When GaAs (F-43m) (shear plane (111), shear direction [11-2], constant isotropic confining pressure 8 GPa, all other stresses relaxed, stress and strain zeroed after pressurization) is calculated with DFT (PBEsol) (remark: not checked against measurements), the theoretical shear strength at the first true-stress peak is 4.15 GPa and the engineering shear strain γ at the ideal shear strength is 21 %.
When an adlayer of atomic C on Si/Ti-terminated C54-TiSi2(131) (axes a < b < c) (1.11 nm² cell) is calculated with r²SCAN+rVV10//rev-vdW-DF2 (remark: not checked against measurements; the surface itself rearranges; at best metastable in rev-vdW-DF2; may be far too high, as forms that rebuild the surface were set aside), the mean reaction energy per adsorbate for forming the adlayer from CH4(g) and H2(g), at 10.9 nm⁻² is 2.09 eV.
When the gas-phase reaction InMe2(OiPr) + H2O → InMe(OH)(OiPr) + CH4 is calculated with transition-state theory on ωB97M(2)//PBE0-D3(BJ) (remark: not checked against measurements; the barrier from the reactants' complex may be much higher), the log10 of the rate per molecule in s⁻¹ at a co-reactant partial pressure of 100 Pa and 200 °C is -4.8, the log10 of the rate per molecule in s⁻¹ at a co-reactant partial pressure of 100 Pa and 300 °C is -3.6 and the log10 of the rate per molecule in s⁻¹ at a co-reactant partial pressure of 100 Pa and 400 °C is -2.7.
When SiBr2I → SiBr2 + I (gas phase) is calculated with PBE0-D3(BJ)//ωB97X-D3(BJ) (remark: not checked against measurements), the dissociation energy at 0 K is 1.66 eV.
We ran a collision-limit estimate on PBE0-D3(BJ) on the gas-phase reaction AsMe2(NH2) → AsMe2 + NH2 (remark: not checked against measurements) and found that its log10 of an upper bound on the high-pressure rate constant in s⁻¹ at 200 °C is -12.9, its log10 of an upper bound on the high-pressure rate constant in s⁻¹ at 300 °C is -7.5 and its log10 of an upper bound on the high-pressure rate constant in s⁻¹ at 400 °C is -3.8.
When nitrogen at an interstitial site (N_{i}) in InGaZnO4 (P2/m) (ordered cation arrangement, net magnetization 2 μB (q = +1), 1 μB (q = 0), local-minimum rather than ground-state structure for q = +1) is calculated with HISS + one-dimensional multiphonon theory with HSE06 coupling (remark: one charge is never the lowest (negative U); other routes probably dominate; such values missed their lab check badly, and real capture can be far faster), the electron capture cross section by direct multiphonon emission at 300 K for the defect in charge state +1 is 9.8e-15 cm² and the hole trapping cross-section at 300 K, direct multiphonon mechanism, trap charge 0 before capture is 7.1e-20 cm².
When an inhibitor layer of 1,2-ethanedithiol (bound by ethanedithiol + OH* → C2H5S2* + H2O) on amorphous Al2O3 with 7.2 OH per nm² (1.11 nm² cell) is calculated with HSE06-D3(BJ)//r²SCAN+rVV10 (remark: r2SCAN+rVV10 missed its lab check on layers' densities and losses; one patch of a glass that a learned potential made; the slab has a lower form), the differential reaction energy per molecule between coverages of 0 and 0.9 nm⁻² is -0.39 eV and the differential reaction energy per molecule between coverages of 0.9 and 1.8 nm⁻² is -0.60 eV.
We ran r2SCAN meta-GGA on nitrogen substituting for oxygen in amorphous indium gallium zinc oxide (In:Ga:Zn = 3:2:1) (O site, original bond lengths 2.01 Å (Zn), 2.04 Å (In), 2.10 Å (In)) (remark: a learned potential made the glass; not checked against measurements, and a related check on crystals missed; one site in one model) and found that its E(1-/1+) - E_VBM is 0.54 eV.
We ran PBEsol (partly with r²SCAN force constants) + T-matrix and Boltzmann transport on a carbon dopant on an oxygen site (C_{O}) in ZnO (1×10^20 uncharged defects per cm³, each with 2 unpaired electrons, mean over directions) (remark: the same calculation in r2SCAN missed its lab check; leaves out scattering by the defect's spin or reorientation; the change in the bonds probably reaches beyond the atoms calculated; from a small supercell, whose images affect the defect strongly) and found that its 200 K lattice thermal conductivity is 56.4 W/m·K, its 400 K lattice thermal conductivity is 27.0 W/m·K and its 600 K lattice thermal conductivity is 16.9 W/m·K.
When the reaction Ge (second layer) + Si (top layer) → Ge (top layer) + Si (second layer) (direct exchange between the top two layers; the two bonded atoms swap places directly, with no adatom or vacancy to help) on clean Si(001)-(2×1) under −3.0% biaxial strain (periodic surface cell, 2.22 nm²) is calculated with transition-state theory on rev-vdW-DF2//r²SCAN+rVV10 (remark: not checked against measurements; a bare dimer is flat rather than buckled in some state), the base-10 logarithm of the barrier-crossing rate constant in s⁻¹ at 400 °C is 5.4, the base-10 logarithm of the barrier-crossing rate constant in s⁻¹ at 600 °C is 7.3, the base-10 logarithm of the barrier-crossing rate constant in s⁻¹ at 800 °C is 8.5 and the base-10 logarithm of the barrier-crossing rate constant in s⁻¹ at 1000 °C is 9.3.
We ran HISS on a missing silicon atom (v_{Si}) in HfSiO4 (I4_1/amd) (total spin moment of 2 μB in the -2 charge state and 1 μB in the -3 charge state) (remark: one charge is never the lowest (negative U); the spin is unsure; such values missed their lab check) and found that its 0 K emission peak width (FWHM) for capture of a CBM electron by the -2 charge state is 0.58 eV and its emission FWHM at 0 K for hole capture in charge state -3 is 0.57 eV.
We ran transition-state theory on HSE06-D3(BJ)//r²SCAN+rVV10 on RuO4 adsorbed on a full inhibitor layer of HCOOH (bound by HCOOH + OH* → CHO2* + H2O; 1.4 per nm²), less one molecule per cell, on methylated amorphous SiO2 (a model of SiOCH), with 2.8 Si-CH3 and 1.4 OH per nm² (1.45 nm² cell) (remark: not checked against measurements; one patch of a glass that a learned potential made; the slab may have a lower form; with estimated vibrations) and found that its kB T² d ln k_des/dT for molecular desorption at 250 °C is 0.53 eV, its log10 of the first-order rate constant for molecular desorption in s⁻¹ at 150 °C is 9.1, its log10 of the first-order rate constant for molecular desorption in s⁻¹ at 250 °C is 10.3 and its log10 of the first-order rate constant for molecular desorption in s⁻¹ at 350 °C is 11.1.
We ran r²SCAN ΔSCF on r²SCAN+rVV10 geometries on a C atom (bonded to 2 H, C and Al; one of 2 alike) of intact adsorbed AlEt3 on clean CoSi2(111) surface with Si–Co–Si trilayer termination (0.91 nm⁻² coverage) (remark: not checked against measurements; at best metastable, as a reacted form is lower) and found that its core-level C 1s binding-energy shift (relative to C bonded to 2 H, C and Al in gaseous AlEt3, after adding the adsorbate-free surface's work function) is -1.29 eV, its initial-state part of the C 1s shift (relative to C bonded to 2 H, C and Al in gaseous AlEt3, after adding the adsorbate-free surface's work function) is 0.79 eV and its final-state (screening) part of the C 1s shift (relative to C bonded to 2 H, C and Al in gaseous AlEt3, after adding the adsorbate-free surface's work function) is -2.08 eV.
We ran LAK on r²SCAN geometries on an O atom (neighbours In at 2.12 Å (which has 5 O), In at 2.21 Å (5 O), In at 2.34 Å (5 O), In at 2.36 Å (6 O); 3.26 Å from the defect) at an O vacancy (charge +1; the missing O was bonded to 1 In and 2 Ga; nearest metals Ga at 1.7 Å, In at 2.1 Å, Ga at 2.4 Å, Ga at 2.7 Å and Ga at 3.5 Å) in amorphous In-Ga oxide (In:Ga = 3:1) (remark: a learned potential made the glass; this form is never the stable one in HSE06) and found that its s-projected atomic spin population (PAW sphere) is 0.005 electrons and its p contribution to the atom's net spin in its projector augmented-wave (PAW) sphere is 0.050 electrons.
When cleavage of hydrogen from surface-bound CHCHCHCHC, with CHCCHCHC and H both staying adsorbed, on θ-CuAl2(001) terminated by aluminum is calculated with rev-vdW-DF2 (remark: this method missed its lab check), the reaction barrier measured from the adsorbed reactant is 0.65 eV.
We ran ωB97M-V/SMD//B3LYP-D4 on the aqueous cleavage of the Si-O bond of SiF2-O in the ring SiF2O(SiH2O)3 (a cluster model of SiO2) by HF (plus 3 explicit H2O, etchant conc. 1 M, proceeding associatively) (remark: this method missed its lab check; in ωB97M-V/SMD it lies below a neighboring minimum, so is no barrier from that side) and found that its relative Gibbs energy of the third transition state (hydrogen transfer, 25 °C, separated reactants = 0) is 26.7 kJ mol⁻¹.